Simulation summary

| Crystal | Space group | Functional | Result |
|---|---|---|---|
| YAuGe | P-62m | r²SCAN | elastic constant (C11) 160 GPa; elastic constant (C12) 65.0 GPa; elastic constant (C13) 73.9 GPa; elastic constant (C33) 168 GPa; elastic constant (C44) 60.8 GPa |
| C8H10Cl2N6Zn | C2/c | r2SCAN+rVV10 shifted to the HSE06 gap | refractive index at 589 nm (along b) 1.64; refractive index at 589 nm (at 17° from c) 1.81; refractive index at 589 nm (at 25° from a) 1.97 |
| Hf2FeSi2 | P4/mbm | r²SCAN | sizes of spin moments (with spin-orbit coupling, Fe) 2.32 μB |
| MnFe3 | P6_3/mmc | r²SCAN | electrons per atom (filled shells, Mn 3d) 5.5; band centre from the Fermi level (filled shells, Mn 3d) -3.66 eV; electrons per atom (filled shells, Fe 3d) 6.8; band centre from the Fermi level (filled shells, Fe 3d) -2.49 eV |
| MnRu6Al5 | Cmmm | r²SCAN | resistivity times mean free path along worst axis 15.1 ×10⁻¹⁶ Ω m² |
| KTl2NiBr6 | P2_1/c | r2SCAN+U+rVV10 | nearest neighbours (Ni–Br) 2.53 Å; nearest neighbours (Tl–Br) 3.05 Å; nearest neighbours (K–Br) 3.14 Å |
| CrAu6Ga | Fmmm | r²SCAN | states at Fermi level with spin-orbit coupling 0.35 per eV per atom |
| CsK2Cd2Cl7 | I4/mmm | r2SCAN+rVV10 | distance to the next valence band 0.01 eV |